(011)-oriented Lu$_7$Bi$_8$AlO$_{32}$ surface (C2, no. 5)
functional: r²SCAN
remark: may be polar
surface energy γ: 0.98 J/m2